Calculated properties

According to DFT (r2SCAN), an O atom (bonded to 2 In and 1 Ga; 2.77 Å from the defect) at interstitial H (charge -1; as H on metal; nearest metals Ga at 1.6 Å, Zn at 2.0 Å, Ga at 2.8 Å, In at 3.0 Å and Ga at 3.3 Å) in amorphous InGaZnO4 (remark: such values missed their lab check; a learned potential made the glass; usually not the lowest form at this charge; includes a lasting rearrangement of the glass) has a quadrupole coupling C_Q of ¹⁷O of 4.32 MHz and a field-gradient asymmetry η of 0.65.